Compound  Space group  Functional  Formation energy [eV per atom]
Ta24W7Cu  Fm-3m  r2SCAN  -0.01
Mn3CrSe6  R-3  r2SCAN+rVV10  -0.77
Ag4Zn7In4SbTe16  I-4  HSEsol  -0.37
Rb2MnO4  Pnma  r2SCAN  -1.82